triclinic Pd₂Au₈InSn [P-1, #2] was studied in SCAN+rVV10 (remark: doubtful: it includes the strain energy of another functional's geometry), where its excess enthalpy over a mechanical mixture of C2/m PdAu₄In and C2/m PdAu₄Sn equals -1.896 meV/atom. The (100) face of InRhO₃ perovskite (8.1 Å slab) was studied in HISS, where its valence band maximum below the vacuum level equals 6.71 eV.